{"formula": "monoclinic (P21/c) HfO2 with V on 6.25% of the cation sites and N on 3.12% of the anion sites", "case": "stress-free, one quasi-random Hf30V2O62N2 cell", "xc": "r2SCAN", "remark": "not checked against measurements", "shortest pseudocubic lattice parameter [angstrom]": 5.112, "bpc (apc ≤ bpc ≤ cpc) [angstrom]": 5.152, "long-axis lattice parameter of the pseudocubic cell [angstrom]": 5.296}